At the r²SCAN level, Lu$_{6}$Cu$_{23}$ (space group Fm$\bar{3}$m) shows an atomic volume of 14.5 A^3/atom.
At the r²SCAN level, CaLa$_{3}$S$_{4}$ (space group Cmmm) shows an atomic volume of 25.0 A^3/atom.
According to r²SCAN+rVV10, RbBa$_{2}$PaS$_{5}$ (space group Immm) has an atomic volume of 32.4 A^3/atom.
At the r²SCAN level, Y$_{4}$Ge$_{5}$Si$_{2}$ (space group P2/m) shows an atomic volume of 20.9 A^3/atom.
At the r²SCAN level, V$_{2}$Mo$_{4}$Al$_{3}$C$_{3}$ (space group C2/c) shows an atomic volume of 12.8 A^3/atom.
According to r²SCAN, YHfAg$_{6}$ (space group Pmm2) has an atomic volume of 19.0 A^3/atom.
At the r²SCAN+rVV10 level, Cs$_{2}$K$_{2}$HgBi$_{2}$ (space group R$\bar{3}$m) shows an atomic volume of 49.8 A^3/atom.
According to r²SCAN, Ga$_{3}$Al (space group Cmmm) has an atomic volume of 17.1 A^3/atom.
At the r²SCAN+rVV10 level, Sr2CaAgN (space group P4/mmm) shows an atomic volume of 26.3 A^3/atom.
At the r²SCAN level, Mo$_{12}$NiAl$_{3}$ (space group Pmmm) shows an atomic volume of 14.9 A^3/atom.
At the r²SCAN+U level, RbNa$_{2}$MoO$_{4}$ (space group I$\bar{4}$2m) shows an atomic volume of 16.7 A^3/atom.
According to r²SCAN+rVV10, Br6CsLaSn (space group P312, no. 149) has an atomic volume of 42.2 A^3/atom.
According to r²SCAN, Sc$_{4}$Ni$_{2}$RhIn (space group R$\bar{3}$m) has an atomic volume of 17.6 A^3/atom.
According to r²SCAN+U, MgMnSiO$_{5}$ (space group P$\bar{1}$) has an atomic volume of 9.9 A^3/atom.
At the r²SCAN level, MgAuIn (space group P$\bar{6}$2m) shows an atomic volume of 20.2 A^3/atom.
At the r²SCAN level, Ag$_{2}$RhIn (space group P4/mmm) shows an atomic volume of 16.9 A^3/atom.
According to r²SCAN, Ba$_{3}$LaAl$_{8}$ (space group R3m) has an atomic volume of 24.7 A^3/atom.
According to r²SCAN, Mn$_{4}$Fe$_{2}$Ga$_{3}$ (space group P$\bar{3}$m1) has an atomic volume of 13.6 A^3/atom.
At the r²SCAN level, Mn5Co3 (space group Cmmm) shows an atomic volume of 12.2 A^3/atom.
At the r²SCAN level, Mg8Pt2Cu (space group Immm) shows an atomic volume of 18.2 A^3/atom.
At the r²SCAN level, Sr8PtIn2 (space group C2/m) shows an atomic volume of 38.6 A^3/atom.
At the r²SCAN level, RhPtCuZn (space group F-43m) shows an atomic volume of 13.3 A^3/atom.
At the r²SCAN+rVV10 level, F2I4Rb2Ti (space group C2/m, no. 12) shows an atomic volume of 34.4 A^3/atom.
At the r²SCAN level, La$_{2}$Pt$_{3}$CuP$_{4}$ (space group P$\bar{4}$m2) shows an atomic volume of 17.8 A^3/atom.